r2SCAN meta-GGA gives Fr2ScInCl6 (Fm-3m, no. 225) a formation energy from the elements of -2.11 eV per atom.

r2SCAN+rVV10 predicts that the (11-20) face of MnNiSn (P63/mmc, no. 194) (8.6 Å film) has a surface energy γ of 1.37 J m-2.

HSE06 hybrid DFT predicts that a vanadium-on-Sn substitution in a sheet of Hf2SnSe6 (1 in 4) has an IP of 6.26 eV.

HSE06+D3 gives a sheet of HfTiSSe3 (C2/m) (2 layers) a calculated minimum direct band gap of 0.674 eV.

HLE16 predicts that a film, in (100) orientation, of Rb2NiSb2 (about 7 Å thick (on the ordered crystal's own axes), with P for the outermost Sb) has a CBM depth below vacuum of 1.32 eV.

MACE-MPA-0 (machine-learned potential) predicts that an In-on-Mg substitution (site 1 of 3) in wadsleyite (magnesium orthosilicate) (Imma, no. 74) (1 in 8) has a substitution energy E_sub of 4.78 eV.

GGA-PBEsol predicts that the (11-20) face of Ba2AuO2Br (R-3m, no. 166) (6.4 Å film) has an IP of 3.51 eV.

HSE06 hybrid DFT gives Co3RuAg6Cu6 (Pm) a magnetization M of 0.50 Bohr magnetons per atom.

SevenNet-l3i5 (machine-learned potential) gives a neutral In monovacancy (site 1 of 5) in In5GaAs4Sb2 (Pmm2, no. 25) (24-atom cell, from the pure elements) a ΔE_f of 2.29 eV.

DD-RSH-CAM+SOC gives a neutral Sn self-interstitial in Cd4Sn5GeO16 (P-1, no. 2) (26-atom cell) a calculated largest eigenvalue gap in the neighborhood of the Fermi level of 2.250 eV and a calculated E_gap (HOMO-LUMO) of 2.250 eV.

r2SCAN meta-GGA gives a neutral Ge antisite on the Si site (next to 4 Ge) in ordered Si0.5Ge0.5 (R3, no. 146) (32-atom cell, Ge-rich) a ΔE_f of 0.36 eV.

GGA-PBEsol predicts that a P-on-O substitution (14-fold site) in La3SiN3O2 (Fmm2, no. 42) (1 in 8) has a net magnetic moment of the simulation cell (spin only) of 0.999 μB and a highest spin magnetic moment among all atomic sites of 0.150 μB.

r2SCAN+rVV10 gives Fe substituting for Rh (14-fold site) in Sc3RhPt3 (R-3) (1 in 4) a substitution energy E_sub of 1.05 eV.

HSE12 predicts that RuIr2Cu2Al4 (C2, no. 5) has a DOS within ~0.4 eV of E_F of 0.480 states/eV per atom.

GGA-PBEsol predicts that TiTaFeCo (F-43m) has a lowest optical phonon frequency at Γ (imaginary shown as negative) of 194.8 cm^-1.

MS0 predicts that the (11-20) surface of Li2TlAsI6 (R-3) (10.8 Å film) has an IP of 6.29 eV.

MACE-MPA-0+D3(BJ) (machine-learned potential) predicts that ordered InAs0.2Sb0.8 (I-4, no. 82) has a Voigt–Reuss–Hill shear modulus of 17.07 GPa, a Young's modulus (Voigt–Reuss–Hill average) of 45.55 GPa, an elastic tensor component C11 of 64.32 GPa, an elastic tensor component C12 of 33.83 GPa, an elastic tensor component C13 of 39.84 GPa and an elastic tensor component C33 of 57.65 GPa.

GGA-PBEsol predicts that a neutral Fe monovacancy (site 1 of 3) in Fe5Pt6Ni (Cmmm, no. 65) (36-atom cell, from the pure elements) has a ΔE_f of 1.86 eV.

r2SCAN meta-GGA predicts that LuCr4Al8 (I4/mmm) has a DOS within ~0.4 eV of E_F of 0.530 states/eV per atom and a spin polarisation in the vicinity of the Fermi level of -7.23 %.

GGA-PBEsol predicts that the (11-20) face of LaRu (P63/mmc, no. 194) (7.3 Å film) has a DOS within ~0.2 eV of E_F of 0.728 states/eV per atom.

PET-OMat-S (machine-learned potential) predicts that Au3CuIn (P21/c, no. 14) has a formation energy from the elements of -0.11 eV per atom.

GGA-PBEsol predicts that Zr5C3N2 (R-3m, no. 166) has a DOS within ~0.4 eV of E_F of 0.234 states/eV per atom.

GGA-PBEsol gives the (110) face of Hf5Fe4Zn (P4/mmm, no. 123) (4.4 Å film) a calculated band gap of 0.00 eV.

r2SCAN+SOC predicts that Y2RuNi (P4/mmm, no. 123) has a DOS within ~0.4 eV of E_F of 0.445 states/eV per atom.

WC gives a Bi-on-Pt substitution in a sheet of HfSnPtS6 (1 in 4) (remark: doubtful) an electron work function of 6.37 eV.

GGA-PBEsol predicts that Nb2Mn2Ni2AlGa (P-4m2) has a V/N of 12.9 Å³/atom.

DFT-LDA gives a neutral Mg self-interstitial in MgCd2SnO4 (Amm2, no. 38) (32-atom cell, from the pure elements) (remark: doubtful: it includes the strain energy of another functional's geometry) a ΔE_f of -0.43 eV.

r2SCAN meta-GGA gives the (0001) surface of Ta2Co3Au2 (R-3m) (19.9 Å film) (remark: doubtful: the cells may be in different spin or electronic states, so their differences needn't come from the stated change) an electron work function of 5.04 eV.

GGA-PBEsol predicts that ordered Ta0.5Nb0.5N (P-6m2, no. 187) has an elastic tensor component C33 of 835.9 GPa, an elastic tensor component C44 of 245.9 GPa, a Hill-averaged Poisson ratio of 0.219, a longitudinal wave velocity of the polycrystalline aggregate of 7.572 km s⁻¹, a polycrystalline shear wave velocity of 4.541 km s⁻¹ and a θ_D^el of 680.1 K.

r2SCAN meta-GGA predicts that the (010) face of indium bismuthide (Pmmn, no. 59) (8.5 Å film) (remark: doubtful) has an electron work function of 4.43 eV.

r2SCAN meta-GGA gives a Ga-on-Cr substitution in AlB2-type chromium diboride (1 in 8) a substitution energy E_sub of 3.33 eV.

SevenNet-0 (machine-learned potential) predicts that the (100) face of Sr2In2O5 (C2/m, no. 12) (9.6 Å film) has a surface energy γ of 0.48 J m-2.